According to rev-vdW-DF2, (CH₃)₂NNH₂ adsorbed on Rh(111) with an Cl precoverage of 6.0 nm⁻² (periodic surface cell of 1.01 square nanometres) has a net atoms-in-molecules (AIM) charge of the adsorbate of 0.36 e, a ΔΦ (after minus before adsorption) of -0.68 eV and a largest harmonic frequency of the adsorbed species of 3339 1/cm.
According to ωB97X-D3(BJ), the reactant-side complex (gas-phase protolysis, Ni(CH₃O)Cl + CH₃OH → Ni(CH₃O)₂ + HCl) (total spin 1) has a Ni–Cl separation for the bond that undergoes scission in the reaction of 2.14 angstrom, a Mayer bond order of the reaction's scissile Ni–Cl bond of 0.94, a H–O separation for the bond that undergoes scission in the reaction of 0.97 angstrom, a Mayer bond order of the reaction's scissile H–O bond of 0.95, a Ni-O internuclear distance for the bond formed in going from reactants to products of 2.06 angstrom and a Ni-O MBO (bond formed on reaction) of 0.32.